Cs3P2Br4Cl5 (P1, No. 1)
functional: DFT (r2SCAN)
atomic volume: 32.3 A^3/atom

Hf2TiSiO8 (P2, No. 3)
functional: PET-OMat-S (machine-learned potential)
remark: doubtful: the cell and its end members may not have kept one structure
E_mix (ref. HfTiO4 and HfSiO4, both P2/c): -1.471 meV atom⁻¹

(11-20)-oriented wurtzite BN surface, 12.7 Å film
functional: DFT (PBE)
remark: doubtful: it includes the strain energy of another functional's geometry
specific surface energy: 2.21 J m-2

(100)-oriented ferroelectric NaNO2 surface, 3.5 Å film
functional: PBE+D2
ionisation energy: 5.74 eV

TiSiC2 (P3m1), (11-20) surface, 6.4 Å film
functional: DFT (PBE)
EA: 3.63 eV

(010)-oriented orthorhombic Co2P surface, 3.5 Å film
functional: DFT (PBEsol)
electronic density of states near the Fermi level (within about 0.2 eV): 1.754 states/eV per atom

TiNbO4 (I-4m2, No. 119)
functional: PET-OMat-S (machine-learned potential)
atomic volume: 12.9 A^3/atom

MnFe3Co2Ni10 (Pmm2, No. 25), far pair
functional: DFT (PBEsol)
closest separation of the Co atom pair: 5.543 Å

Si4Ge3C (P-43m), As substituting for Ge, 1 in 24
functional: DFT (LDA)
unit-cell edge length a: 5.195 Å
⟨d⟩ from the doped site to its 4 NNs: 2.386 Å
ΔV/V (per-atom volumes): 0.051 %

ScGaAl6N8 (F-43m)
functional: DFT (PBEsol)
remark: doubtful
hole effective mass (harmonic mean over directions): 3.106 m0

Ga6Te5S, sheet
functional: PET-OMat-S (machine-learned potential)
remark: doubtful: the cell and its end members may not have kept one structure
mixing energy relative to isostructural GaS and GaTe sheets: 12.78 meV atom⁻¹

Cd3Hg2SeTe4 (I-4m2), (100) surface, 7.0 Å film
functional: WC
remark: doubtful: it includes the strain energy of another functional's geometry
specific surface energy: 0.32 J m-2